With GGA-PBEsol, we obtain for the (201) surface of B20 RhSi [P213] a surface energy γ of 1.9 J m⁻².